Relaxed structures from a DFT study of atomic I adsorbed on Al-terminated θ-CuAl2(001) precovered with 6.8 CH3 per nm²

They can include metastable forms and reference structures, such as a clean host or a free molecule. Learned potentials proposed many of the starting structures, and made any amorphous part.

A slab (Al64C10Cu24H30I), relaxed in rev-vdW-DF2 with the first 48 atoms held:
129
Lattice="12.0884 0 0 0 12.0884 0 0 0 22.5" pbc="T T F"
Al 3.979 0.957 6
Al 10.023 0.957 6
Al 0.957 2.065 6
Al 7.001 2.065 6
Al 5.088 3.979 6
Al 11.132 3.979 6
Al 2.065 5.088 6
Al 8.11 5.088 6
Al 3.979 7.001 6
Al 10.023 7.001 6
Al 0.957 8.11 6
Al 7.001 8.11 6
Al 5.088 10.023 6
Al 11.132 10.023 6
Al 2.065 11.132 6
Al 8.11 11.132 6
Cu 0 0 7.218
Cu 6.044 0 7.218
Cu 3.022 3.022 7.218
Cu 9.066 3.022 7.218
Cu 0 6.044 7.218
Cu 6.044 6.044 7.218
Cu 3.022 9.066 7.218
Cu 9.066 9.066 7.218
Al 2.065 0.957 8.435
Al 8.11 0.957 8.435
Al 5.088 2.065 8.435
Al 11.132 2.065 8.435
Al 0.957 3.979 8.435
Al 7.001 3.979 8.435
Al 3.979 5.088 8.435
Al 10.023 5.088 8.435
Al 2.065 7.001 8.435
Al 8.11 7.001 8.435
Al 5.088 8.11 8.435
Al 11.132 8.11 8.435
Al 0.957 10.023 8.435
Al 7.001 10.023 8.435
Al 3.979 11.132 8.435
Al 10.023 11.132 8.435
Cu 0 0 9.653
Cu 6.044 0 9.653
Cu 3.022 3.022 9.653
Cu 9.066 3.022 9.653
Cu 0 6.044 9.653
Cu 6.044 6.044 9.653
Cu 3.022 9.066 9.653
Cu 9.066 9.066 9.653
Al 8.158 11.16 10.71
Al 3.938 0.942 10.787
Al 10.059 0.978 10.808
Al 0.935 2.085 10.848
Al 11.168 3.962 10.84
Al 2.069 5.092 10.774
Al 3.967 7.002 10.843
Al 9.998 6.965 10.846
Al 0.976 8.107 10.826
Al 6.967 8.129 10.8
Al 11.129 10.043 10.803
Al 6.987 2.08 10.867
Al 5.108 3.975 10.879
Al 8.128 5.073 10.858
Al 5.018 10.043 10.887
Al 2.015 11.075 10.873
Cu 3.024 3.045 12.117
Cu 9.114 2.968 12.098
Cu 0.013 6.052 12.094
Cu 6.083 6.061 12.122
Cu 9.04 9.048 12.107
Cu 5.931 0.045 12.151
Cu 2.961 9.056 12.227
Cu 12.018 12.073 12.185
Al 8.187 0.639 12.936
Al 2.157 0.76 12.934
Al 11.294 8.341 12.895
Al 6.881 9.996 12.942
Al 7.019 3.972 13.127
Al 10.06 5.028 13.114
Al 3.867 5.296 13.076
Al 4.965 8.037 13.28
Al 1.309 4.383 13.403
Al 10.621 1.565 13.552
Al 4.59 1.667 13.55
Al 1.722 7.252 13.609
Al 7.666 7.473 13.558
Al 1.097 10.25 13.608
Al 10.11 10.819 13.606
Al 4.124 10.91 13.599
C 7.167 3.471 15.044
C 10.158 5.527 15.03
H 10.412 6.589 15.143
H 7.054 2.39 15.203
H 1.262 2.624 15.32
C 1.336 3.72 15.28
H 8.198 3.726 15.327
H 11.019 4.96 15.412
C 4.482 1.931 15.525
C 10.705 1.857 15.517
C 7.863 7.579 15.54
C 4.681 10.633 15.515
I 4.544 6.419 15.628
C 1.24 7.374 15.561
C 9.947 10.505 15.574
C 1.26 10.677 15.56
H 5.756 10.845 15.641
H 2.33 3.994 15.671
H 6.474 4.003 15.708
H 9.293 5.308 15.663
H 0.208 7.726 15.709
H 1.205 11.764 15.736
H 10.786 2.915 15.79
H 4.509 2.997 15.79
H 8.871 7.909 15.82
H 8.872 10.521 15.825
H 3.516 1.525 15.863
H 9.761 1.474 15.936
H 7.145 8.328 15.908
H 10.352 9.536 15.899
H 4.498 9.608 15.873
H 11.535 1.312 15.991
H 0.585 4.141 15.96
H 1.331 6.378 16.019
H 7.646 6.629 16.045
H 2.197 10.31 15.997
H 5.282 1.416 16.076
H 1.912 8.053 16.102
H 0.432 10.204 16.105
H 4.13 11.322 16.172
H 10.44 11.294 16.157

A slab (Al64C10Cu24H30I), relaxed in rev-vdW-DF2 with the first 48 atoms held:
129
Lattice="12.0884 0 0 0 12.0884 0 0 0 22.5" pbc="T T F"
Al 3.979 0.957 6
Al 10.023 0.957 6
Al 0.957 2.065 6
Al 7.001 2.065 6
Al 5.088 3.979 6
Al 11.132 3.979 6
Al 2.065 5.088 6
Al 8.11 5.088 6
Al 3.979 7.001 6
Al 10.023 7.001 6
Al 0.957 8.11 6
Al 7.001 8.11 6
Al 5.088 10.023 6
Al 11.132 10.023 6
Al 2.065 11.132 6
Al 8.11 11.132 6
Cu 0 0 7.218
Cu 6.044 0 7.218
Cu 3.022 3.022 7.218
Cu 9.066 3.022 7.218
Cu 0 6.044 7.218
Cu 6.044 6.044 7.218
Cu 3.022 9.066 7.218
Cu 9.066 9.066 7.218
Al 2.065 0.957 8.435
Al 8.11 0.957 8.435
Al 5.088 2.065 8.435
Al 11.132 2.065 8.435
Al 0.957 3.979 8.435
Al 7.001 3.979 8.435
Al 3.979 5.088 8.435
Al 10.023 5.088 8.435
Al 2.065 7.001 8.435
Al 8.11 7.001 8.435
Al 5.088 8.11 8.435
Al 11.132 8.11 8.435
Al 0.957 10.023 8.435
Al 7.001 10.023 8.435
Al 3.979 11.132 8.435
Al 10.023 11.132 8.435
Cu 0 0 9.653
Cu 6.044 0 9.653
Cu 3.022 3.022 9.653
Cu 9.066 3.022 9.653
Cu 0 6.044 9.653
Cu 6.044 6.044 9.653
Cu 3.022 9.066 9.653
Cu 9.066 9.066 9.653
Al 0.95 8.127 10.745
Al 3.95 0.927 10.79
Al 9.992 0.917 10.829
Al 6.995 2.083 10.845
Al 5.124 3.944 10.814
Al 11.162 3.924 10.782
Al 2.043 5.072 10.845
Al 8.124 5.112 10.85
Al 3.97 6.985 10.796
Al 9.998 6.989 10.848
Al 7.006 8.139 10.849
Al 5.116 10 10.842
Al 11.127 10.029 10.825
Al 2.019 11.089 10.842
Al 8.103 11.149 10.846
Al 1.009 2 10.877
Cu 6.008 0.029 12.096
Cu 9.079 3.033 12.089
Cu 12.008 5.936 12.12
Cu 6.039 6.081 12.089
Cu 3.047 8.989 12.142
Cu 9.104 9.108 12.108
Cu 3.039 2.916 12.188
Cu 0.006 11.982 12.207
Al 11.301 2.103 12.933
Al 3.872 5.075 12.933
Al 11.415 8.161 12.934
Al 3.739 11.221 12.912
Al 8.091 0.956 13.115
Al 7 3.978 13.107
Al 8.116 7.016 13.111
Al 7.013 10.037 13.127
Al 1.943 6.939 13.168
Al 1.081 4.034 13.33
Al 1.822 1.055 13.609
Al 4.649 1.548 13.579
Al 10.415 4.566 13.564
Al 4.624 7.578 13.56
Al 1.24 10.041 13.614
Al 10.511 10.584 13.595
C 8.636 1.066 15.028
C 6.439 4.135 15.018
C 8.64 7.144 15.028
C 6.446 10.202 15.032
H 9.732 1.095 15.14
H 5.345 4.082 15.138
H 9.734 7.196 15.141
H 5.356 10.086 15.138
H 6.733 5.154 15.31
H 6.678 11.239 15.311
H 8.266 2.046 15.365
H 8.247 8.118 15.356
C 10.159 4.429 15.539
C 4.819 7.524 15.541
C 1.414 1.3 15.557
C 4.83 1.462 15.566
C 1.674 9.98 15.569
C 10.29 10.495 15.577
H 8.249 0.297 15.705
H 6.883 3.426 15.727
I 1.627 5.327 15.728
H 8.263 6.371 15.707
H 0.357 1.071 15.771
H 9.098 4.293 15.79
H 6.926 9.53 15.754
H 2.694 10.331 15.796
H 4.409 0.502 15.903
H 5.88 1.497 15.887
H 1.615 2.323 15.907
H 10.708 3.539 15.884
H 4.427 6.554 15.882
H 5.868 7.598 15.858
H 1.603 8.926 15.889
H 10.778 9.574 15.93
H 9.23 10.444 15.86
H 4.244 8.316 16.043
H 4.283 2.27 16.073
H 10.543 5.296 16.09
H 10.747 11.347 16.101
H 2.035 0.616 16.154
H 0.971 10.565 16.177

A slab (Al64C10Cu24H30I), relaxed in rev-vdW-DF2 with the first 48 atoms held:
129
Lattice="12.0884 0 0 0 12.0884 0 0 0 22.5" pbc="T T F"
Al 3.979 0.957 6
Al 10.023 0.957 6
Al 0.957 2.065 6
Al 7.001 2.065 6
Al 5.088 3.979 6
Al 11.132 3.979 6
Al 2.065 5.088 6
Al 8.11 5.088 6
Al 3.979 7.001 6
Al 10.023 7.001 6
Al 0.957 8.11 6
Al 7.001 8.11 6
Al 5.088 10.023 6
Al 11.132 10.023 6
Al 2.065 11.132 6
Al 8.11 11.132 6
Cu 0 0 7.218
Cu 6.044 0 7.218
Cu 3.022 3.022 7.218
Cu 9.066 3.022 7.218
Cu 0 6.044 7.218
Cu 6.044 6.044 7.218
Cu 3.022 9.066 7.218
Cu 9.066 9.066 7.218
Al 2.065 0.957 8.435
Al 8.11 0.957 8.435
Al 5.088 2.065 8.435
Al 11.132 2.065 8.435
Al 0.957 3.979 8.435
Al 7.001 3.979 8.435
Al 3.979 5.088 8.435
Al 10.023 5.088 8.435
Al 2.065 7.001 8.435
Al 8.11 7.001 8.435
Al 5.088 8.11 8.435
Al 11.132 8.11 8.435
Al 0.957 10.023 8.435
Al 7.001 10.023 8.435
Al 3.979 11.132 8.435
Al 10.023 11.132 8.435
Cu 0 0 9.653
Cu 6.044 0 9.653
Cu 3.022 3.022 9.653
Cu 9.066 3.022 9.653
Cu 0 6.044 9.653
Cu 6.044 6.044 9.653
Cu 3.022 9.066 9.653
Cu 9.066 9.066 9.653
Al 8.172 11.204 10.694
Al 3.928 0.925 10.815
Al 0.941 2.083 10.761
Al 5.101 3.953 10.792
Al 11.069 4.008 10.845
Al 9.991 6.948 10.793
Al 5.097 10.014 10.786
Al 2.064 11.134 10.828
Al 10.078 1.017 10.889
Al 7.059 2.046 10.873
Al 8.104 5.026 10.918
Al 2.082 5.118 10.858
Al 3.979 6.984 10.881
Al 0.96 8.133 10.891
Al 7.011 8.072 10.851
Al 11.176 10.003 10.885
Cu 0.022 0.02 12.144
Cu 3.016 3.021 12.097
Cu 12.04 6.055 12.126
Cu 9.116 8.987 12.085
Cu 3.089 9.092 12.144
Cu 6.015 12.069 12.081
Cu 9.089 2.978 12.233
Cu 6.045 5.937 12.16
Al 5.25 2.134 12.92
Al 0.726 3.815 12.934
Al 9.781 11.249 12.938
Al 7.123 10.05 12.997
Al 2.035 7 13.132
Al 5.277 8.068 13.13
Al 8.12 6.874 13.223
Al 1.246 10.281 13.307
Al 1.693 1.361 13.463
Al 4.407 4.596 13.535
Al 10.728 7.695 13.47
Al 4.491 10.684 13.522
Al 7.865 1.006 13.57
Al 10.899 1.793 13.615
Al 7.232 4.049 13.578
Al 10.176 4.894 13.591
C 2.308 6.974 15.094
C 0.959 10.336 15.265
C 2.24 1.478 15.378
H 3.363 6.984 15.402
C 10.694 8.127 15.413
C 7.376 0.834 15.507
H 3.336 1.51 15.47
C 4.167 4.479 15.512
C 10.808 4.841 15.504
H 1.86 7.911 15.452
C 4.434 10.784 15.509
H 0.159 11.052 15.505
C 10.755 1.37 15.574
C 7.526 4.12 15.56
H 11.747 5.411 15.576
H 1.804 6.138 15.597
I 6.768 7.854 15.623
H 10.572 9.205 15.584
H 6.318 1.071 15.697
H 0.71 9.381 15.732
H 1.89 10.694 15.722
H 10.482 0.318 15.751
H 1.857 2.441 15.751
H 4.59 3.52 15.842
H 8.48 3.644 15.823
H 3.107 4.488 15.795
H 9.809 7.624 15.832
H 7.538 11.866 15.784
H 10.995 3.837 15.9
H 3.962 9.868 15.899
H 5.465 10.818 15.886
H 3.898 11.651 15.912
H 1.85 0.68 16.022
H 7.525 5.138 15.97
H 4.686 5.285 16.05
H 11.572 7.767 15.967
H 11.721 1.558 16.067
H 9.999 1.989 16.075
H 6.722 3.556 16.052
H 7.988 1.449 16.176
H 10.07 5.332 16.157

A slab (Al64C10Cu24H30I), relaxed in rev-vdW-DF2 with the first 48 atoms held:
129
Lattice="12.0884 0 0 0 12.0884 0 0 0 22.5" pbc="T T F"
Al 3.979 0.957 6
Al 10.023 0.957 6
Al 0.957 2.065 6
Al 7.001 2.065 6
Al 5.088 3.979 6
Al 11.132 3.979 6
Al 2.065 5.088 6
Al 8.11 5.088 6
Al 3.979 7.001 6
Al 10.023 7.001 6
Al 0.957 8.11 6
Al 7.001 8.11 6
Al 5.088 10.023 6
Al 11.132 10.023 6
Al 2.065 11.132 6
Al 8.11 11.132 6
Cu 0 0 7.218
Cu 6.044 0 7.218
Cu 3.022 3.022 7.218
Cu 9.066 3.022 7.218
Cu 0 6.044 7.218
Cu 6.044 6.044 7.218
Cu 3.022 9.066 7.218
Cu 9.066 9.066 7.218
Al 2.065 0.957 8.435
Al 8.11 0.957 8.435
Al 5.088 2.065 8.435
Al 11.132 2.065 8.435
Al 0.957 3.979 8.435
Al 7.001 3.979 8.435
Al 3.979 5.088 8.435
Al 10.023 5.088 8.435
Al 2.065 7.001 8.435
Al 8.11 7.001 8.435
Al 5.088 8.11 8.435
Al 11.132 8.11 8.435
Al 0.957 10.023 8.435
Al 7.001 10.023 8.435
Al 3.979 11.132 8.435
Al 10.023 11.132 8.435
Cu 0 0 9.653
Cu 6.044 0 9.653
Cu 3.022 3.022 9.653
Cu 9.066 3.022 9.653
Cu 0 6.044 9.653
Cu 6.044 6.044 9.653
Cu 3.022 9.066 9.653
Cu 9.066 9.066 9.653
Al 11.148 9.987 10.739
Al 0.936 2.1 10.791
Al 5.1 3.959 10.752
Al 3.958 6.966 10.845
Al 10.041 7.011 10.833
Al 0.98 8.089 10.809
Al 6.955 8.132 10.848
Al 8.127 11.173 10.777
Al 3.961 0.934 10.855
Al 10.043 1.031 10.865
Al 7.049 2.05 10.854
Al 11.091 4.015 10.869
Al 2.072 5.11 10.862
Al 8.107 5.065 10.855
Al 5.084 10.014 10.866
Al 2.075 11.143 10.865
Cu 0.019 0.095 12.138
Cu 2.99 3.03 12.097
Cu 6.032 6.002 12.106
Cu 2.982 9.045 12.104
Cu 9.04 9.105 12.1
Cu 6.084 12.086 12.133
Cu 9.046 3.046 12.241
Cu 0.008 6.13 12.174
Al 5.273 2.245 12.934
Al 8.271 6.886 12.935
Al 9.902 11.337 12.918
Al 0.724 3.909 13.016
Al 0.661 9.969 12.953
Al 5.011 8.058 13.136
Al 4.013 11.119 13.134
Al 4.313 4.731 13.41
Al 10.148 5.037 13.411
Al 1.626 1.446 13.528
Al 7.434 10.462 13.526
Al 7.89 1.203 13.598
Al 10.886 1.898 13.625
Al 7.196 4.257 13.617
Al 1.579 7.534 13.559
Al 10.822 8.043 13.595
C 5.52 7.873 15.043
H 6.595 7.663 15.128
C 3.705 11.072 15.089
C 3.671 4.698 15.296
H 2.638 11.037 15.348
H 2.584 4.853 15.369
H 5.003 6.964 15.379
H 4.148 10.125 15.425
C 7.242 1.32 15.501
C 10.658 1.278 15.527
C 1.972 1.541 15.488
C 1.934 7.526 15.514
C 7.514 10.224 15.504
H 10.508 0.188 15.601
H 6.265 0.815 15.566
H 3.879 3.674 15.645
C 7.336 4.705 15.57
C 10.493 8.274 15.551
H 4.178 11.892 15.644
H 3.048 1.6 15.701
H 7.484 5.783 15.733
H 5.275 8.684 15.736
H 10.339 9.352 15.726
I 11.182 4.712 15.847
H 2.994 7.396 15.757
H 7.75 9.19 15.779
H 7.118 2.342 15.87
H 1.505 2.467 15.858
H 9.61 7.734 15.923
H 1.622 8.514 15.89
H 8.331 10.857 15.877
H 9.816 1.78 16.021
H 4.161 5.39 15.992
H 1.354 6.754 16.039
H 6.59 10.527 16.015
H 1.555 0.694 16.05
H 11.565 1.532 16.092
H 8.176 4.185 16.051
H 6.408 4.416 16.089
H 11.361 7.951 16.142
H 7.927 0.8 16.184

A slab (Al64C10Cu24H30I), relaxed in rev-vdW-DF2 with the first 48 atoms held:
129
Lattice="12.0884 0 0 0 12.0884 0 0 0 22.5" pbc="T T F"
Al 3.979 0.957 6
Al 10.023 0.957 6
Al 0.957 2.065 6
Al 7.001 2.065 6
Al 5.088 3.979 6
Al 11.132 3.979 6
Al 2.065 5.088 6
Al 8.11 5.088 6
Al 3.979 7.001 6
Al 10.023 7.001 6
Al 0.957 8.11 6
Al 7.001 8.11 6
Al 5.088 10.023 6
Al 11.132 10.023 6
Al 2.065 11.132 6
Al 8.11 11.132 6
Cu 0 0 7.218
Cu 6.044 0 7.218
Cu 3.022 3.022 7.218
Cu 9.066 3.022 7.218
Cu 0 6.044 7.218
Cu 6.044 6.044 7.218
Cu 3.022 9.066 7.218
Cu 9.066 9.066 7.218
Al 2.065 0.957 8.435
Al 8.11 0.957 8.435
Al 5.088 2.065 8.435
Al 11.132 2.065 8.435
Al 0.957 3.979 8.435
Al 7.001 3.979 8.435
Al 3.979 5.088 8.435
Al 10.023 5.088 8.435
Al 2.065 7.001 8.435
Al 8.11 7.001 8.435
Al 5.088 8.11 8.435
Al 11.132 8.11 8.435
Al 0.957 10.023 8.435
Al 7.001 10.023 8.435
Al 3.979 11.132 8.435
Al 10.023 11.132 8.435
Cu 0 0 9.653
Cu 6.044 0 9.653
Cu 3.022 3.022 9.653
Cu 9.066 3.022 9.653
Cu 0 6.044 9.653
Cu 6.044 6.044 9.653
Cu 3.022 9.066 9.653
Cu 9.066 9.066 9.653
Al 5.109 3.964 10.742
Al 3.952 0.925 10.841
Al 7.054 2.045 10.845
Al 0.926 2.109 10.784
Al 2.097 5.133 10.823
Al 8.107 5.07 10.83
Al 3.973 6.982 10.845
Al 10.04 7.013 10.815
Al 0.966 8.091 10.816
Al 11.14 10.007 10.752
Al 8.116 11.148 10.808
Al 10.008 0.973 10.853
Al 11.06 4.037 10.901
Al 6.974 8.127 10.878
Al 5.09 10.003 10.872
Al 2.071 11.132 10.861
Cu 6.073 0.001 12.126
Cu 0.035 0.077 12.105
Cu 3.013 3.035 12.082
Cu 6.043 6.012 12.11
Cu 2.971 9.037 12.116
Cu 9.073 9.11 12.128
Cu 9.027 3.05 12.232
Cu 12.066 6.118 12.191
Al 5.273 2.246 12.902
Al 0.823 3.935 12.942
Al 8.338 6.819 12.924
Al 0.647 9.953 12.968
Al 3.993 11.123 13.116
Al 9.977 11.339 13.086
Al 4.99 8.044 13.16
Al 11.012 2 13.327
Al 4.336 4.725 13.412
Al 1.669 1.432 13.516
Al 7.439 10.484 13.502
Al 7.859 1.224 13.601
Al 7.203 4.262 13.614
Al 10.233 4.926 13.619
Al 1.567 7.508 13.555
Al 10.826 8.015 13.625
C 5.437 7.859 15.08
C 3.827 11.177 15.086
H 6.521 7.764 15.216
C 3.692 4.663 15.299
H 2.594 4.691 15.352
H 5.002 6.896 15.372
H 4.495 10.375 15.427
H 4.175 0.025 15.538
C 7.251 1.459 15.511
C 1.979 1.562 15.482
C 1.868 7.416 15.519
C 7.542 10.16 15.467
H 2.817 10.946 15.452
H 6.27 1.952 15.589
C 7.277 4.673 15.578
C 10.696 4.652 15.552
C 10.503 8.074 15.598
I 10.688 0.537 15.694
H 3.032 1.793 15.69
H 4.007 3.675 15.672
H 11.767 4.844 15.73
H 7.858 9.132 15.677
H 7.349 5.757 15.754
H 2.929 7.356 15.785
H 5.062 8.627 15.766
H 1.366 2.395 15.861
H 10.477 3.633 15.907
H 9.525 7.664 15.892
H 1.466 8.349 15.945
H 10.537 9.131 15.911
H 8.32 10.825 15.87
H 7.162 0.47 15.978
H 1.699 0.657 16.034
H 4.085 5.415 15.993
H 1.343 6.572 15.99
H 6.606 10.358 16.006
H 7.97 2.044 16.1
H 8.132 4.193 16.069
H 6.362 4.313 16.072
H 10.123 5.356 16.173
H 11.279 7.531 16.154

A slab (Al64C10Cu24H30), relaxed in rev-vdW-DF2 with the first 48 atoms held:
128
Lattice="12.0884 0 0 0 12.0884 0 0 0 22.5" pbc="T T F"
Al 3.979 0.957 6
Al 10.023 0.957 6
Al 0.957 2.065 6
Al 7.001 2.065 6
Al 5.088 3.979 6
Al 11.132 3.979 6
Al 2.065 5.088 6
Al 8.11 5.088 6
Al 3.979 7.001 6
Al 10.023 7.001 6
Al 0.957 8.11 6
Al 7.001 8.11 6
Al 5.088 10.023 6
Al 11.132 10.023 6
Al 2.065 11.132 6
Al 8.11 11.132 6
Cu 0 0 7.218
Cu 6.044 0 7.218
Cu 3.022 3.022 7.218
Cu 9.066 3.022 7.218
Cu 0 6.044 7.218
Cu 6.044 6.044 7.218
Cu 3.022 9.066 7.218
Cu 9.066 9.066 7.218
Al 2.065 0.957 8.435
Al 8.11 0.957 8.435
Al 5.088 2.065 8.435
Al 11.132 2.065 8.435
Al 0.957 3.979 8.435
Al 7.001 3.979 8.435
Al 3.979 5.088 8.435
Al 10.023 5.088 8.435
Al 2.065 7.001 8.435
Al 8.11 7.001 8.435
Al 5.088 8.11 8.435
Al 11.132 8.11 8.435
Al 0.957 10.023 8.435
Al 7.001 10.023 8.435
Al 3.979 11.132 8.435
Al 10.023 11.132 8.435
Cu 0 0 9.653
Cu 6.044 0 9.653
Cu 3.022 3.022 9.653
Cu 9.066 3.022 9.653
Cu 0 6.044 9.653
Cu 6.044 6.044 9.653
Cu 3.022 9.066 9.653
Cu 9.066 9.066 9.653
Al 2.087 5.117 10.737
Al 0.934 8.156 10.716
Al 3.962 0.908 10.778
Al 9.978 0.912 10.813
Al 5.132 3.941 10.835
Al 11.165 3.914 10.782
Al 8.104 5.105 10.85
Al 4 7.019 10.829
Al 9.988 6.981 10.836
Al 7.007 8.126 10.85
Al 5.123 9.997 10.833
Al 11.109 10.037 10.824
Al 2.025 11.088 10.844
Al 1.025 1.97 10.891
Al 7 2.08 10.86
Al 8.107 11.14 10.852
Cu 6.028 0.005 12.095
Cu 9.087 3.053 12.115
Cu 11.986 5.936 12.116
Cu 6.005 6.076 12.116
Cu 3.054 9.006 12.135
Cu 9.105 9.086 12.108
Cu 3.102 2.868 12.163
Cu 0.014 11.959 12.206
Al 11.238 2.014 12.944
Al 11.424 8.165 12.921
Al 3.754 11.218 12.913
Al 1.032 3.906 12.993
Al 3.8 5.039 12.968
Al 1.946 6.941 13.024
Al 8.091 0.954 13.121
Al 7.011 3.994 13.133
Al 8.153 6.963 13.082
Al 7.011 9.996 13.113
Al 1.849 1.043 13.591
Al 4.695 1.526 13.576
Al 10.507 4.52 13.62
Al 4.578 7.564 13.598
Al 1.243 10.052 13.599
Al 10.504 10.577 13.588
C 8.625 1.07 15.04
C 8.645 7.018 15.011
C 6.447 10.109 15.021
C 6.477 4.162 15.051
H 9.704 7.291 15.142
H 5.354 10.058 15.135
H 9.72 1.083 15.164
H 5.401 3.98 15.197
H 6.653 5.216 15.306
H 6.745 11.119 15.337
H 8.265 2.056 15.367
H 8.051 7.848 15.424
C 1.454 1.434 15.521
C 4.888 1.438 15.563
C 10.509 4.481 15.615
H 8.442 6.125 15.609
C 4.668 7.499 15.589
C 1.654 10.05 15.562
C 10.272 10.484 15.569
H 8.221 0.309 15.719
H 6.894 9.385 15.715
H 0.399 1.233 15.77
H 1.664 2.486 15.775
H 7.019 3.534 15.771
H 2.682 10.373 15.788
H 9.211 10.414 15.844
H 4.517 0.456 15.894
H 5.935 1.527 15.882
H 11.173 3.665 15.94
H 4.18 6.569 15.918
H 1.538 9.015 15.927
H 10.774 9.572 15.926
H 9.51 4.286 16.033
H 10.886 5.419 16.048
H 5.701 7.487 15.964
H 4.303 2.213 16.079
H 4.139 8.343 16.057
H 0.965 10.686 16.136
H 10.711 11.342 16.099
H 2.078 0.802 16.171
